Simulation summary

Calculations on TiNbNi2 in Pmmn with DFT (r2SCAN) yield a magnetic moment per atom of 0.00 Bohr magnetons per atom.
Calculations on HfMo₂O₅ in #2 with DFT (r2SCAN) yield a formation energy per atom of -2.46 eV per atom.